{"compound": "Zr3Co2PtAl3", "space_group": "#189", "method": "MACE-MPA-0 (machine-learned potential)", "remark": "without LO-TO splitting", "top zone-centre optical mode [1/cm]": 320}
{"compound": "AlAsSiS", "space_group": "#156", "method": "PET-MAD-S 1.6+D3(BJ) (machine-learned potential)", "remark": "without LO-TO splitting", "top zone-centre optical mode [1/cm]": 495}
{"compound": "BeTl2SiTe4", "space_group": "#121", "method": "PBEsol", "remark": "without LO-TO splitting", "top zone-centre optical mode [1/cm]": 428}
{"compound": "Sr2Au3Ag", "space_group": "#8", "method": "PBEsol", "remark": "without LO-TO splitting", "top zone-centre optical mode [1/cm]": 144}
{"compound": "CoCrP2", "space_group": "#26", "method": "PBEsol", "remark": "without LO-TO splitting", "top zone-centre optical mode [1/cm]": 440}
{"compound": "Ni2CuAl", "space_group": "#119", "method": "SevenNet-l3i5 (machine-learned potential)", "remark": "without LO-TO splitting", "top zone-centre optical mode [1/cm]": 322}
{"compound": "Pt4Pd5Zn4", "space_group": "I4/m", "method": "PET-OMat-S (machine-learned potential)", "remark": "without LO-TO splitting", "top zone-centre optical mode [1/cm]": 209}
{"compound": "Ba3Lu2O6", "space_group": "#139", "method": "MACE-MPA-0+D3(BJ) (machine-learned potential)", "remark": "without LO-TO splitting", "top zone-centre optical mode [1/cm]": 548}
{"compound": "CdGePAs", "space_group": "Cc", "method": "PBEsol", "remark": "without LO-TO splitting", "top zone-centre optical mode [1/cm]": 364}
{"compound": "MnAu2Ag6", "space_group": "C2/m", "method": "PBEsol", "remark": "without LO-TO splitting", "top zone-centre optical mode [1/cm]": 179}
{"compound": "Y4Ge2N", "space_group": "I4/mmm", "method": "PBEsol", "remark": "without LO-TO splitting", "top zone-centre optical mode [1/cm]": 500}
{"compound": "LaCoGeN", "space_group": "P4/nmm", "method": "MACE-MPA-0 (machine-learned potential)", "remark": "without LO-TO splitting", "top zone-centre optical mode [1/cm]": 516}
{"compound": "Ag4ZnIn2", "space_group": "#12", "method": "MACE-MPA-0 (machine-learned potential)", "remark": "without LO-TO splitting", "top zone-centre optical mode [1/cm]": 175}
{"compound": "AuAsTe", "space_group": "Pnma", "method": "SevenNet-l3i5 (machine-learned potential)", "remark": "without LO-TO splitting", "top zone-centre optical mode [1/cm]": 203}
{"compound": "Sc3Zn2Ga", "space_group": "#164", "method": "PET-MAD-S 1.6 (machine-learned potential)", "remark": "without LO-TO splitting", "top zone-centre optical mode [1/cm]": 224}
{"compound": "Ru2RhCo3", "space_group": "#156", "method": "r2SCAN", "remark": "without LO-TO splitting", "top zone-centre optical mode [1/cm]": 267}
{"compound": "Rb2TeCl2Br4", "space_group": "I4/m", "method": "PET-OMAD-S (machine-learned potential)", "remark": "without LO-TO splitting", "top zone-centre optical mode [1/cm]": 255}
{"compound": "Au6Sn2Bi", "space_group": "#15", "method": "PBEsol", "remark": "without LO-TO splitting", "top zone-centre optical mode [1/cm]": 156}
{"compound": "Hf5SSe8Te", "space_group": "Cm", "method": "PET-MAD-S 1.6+D3(BJ) (machine-learned potential)", "remark": "without LO-TO splitting", "top zone-centre optical mode [1/cm]": 285}
{"compound": "Pd4Au3Al", "space_group": "#139", "method": "EAM (force field)", "remark": "doubtful: it relaxed to a cell whose proportions differ from the given one's by over 8%; without LO-TO splitting", "top zone-centre optical mode [1/cm]": 252}
{"compound": "RuPt8", "space_group": "#139", "method": "PBEsol", "remark": "without LO-TO splitting", "top zone-centre optical mode [1/cm]": 184}
{"compound": "BaHfSe3", "space_group": "Cmcm", "method": "MACE-MPA-0 (machine-learned potential)", "remark": "without LO-TO splitting", "top zone-centre optical mode [1/cm]": 218}
{"compound": "Hg4ZnSe2Te3", "space_group": "#160", "method": "PET-MAD-S 1.6 (machine-learned potential)", "remark": "without LO-TO splitting", "top zone-centre optical mode [1/cm]": 185}
{"compound": "Ta4W4Mo3", "space_group": "#12", "method": "EAM (force field)", "remark": "without LO-TO splitting", "top zone-centre optical mode [1/cm]": 240}